DFT results

At the r2SCAN+U+rVV10 level, RuSiO6 (P-1) shows a net spin moment of 0.06 μB per atom.
According to r2SCAN+rVV10, Ga2Sn2O3 (P-3) has a net spin moment of 0.00 μB per atom.